Simulation summary

r²SCAN predicts that tetragonal RuWV [#129] has a Vzz(Ru) of -1.11 ×10²¹ V/m², an asymmetry parameter of the electric field gradient at Ru of 0.00, a magnitude of CQ(Ru) of 12.4 MHz and a maximum ruthenium nuclear quadrupole resonance (NQR) frequency of 3.72 MHz.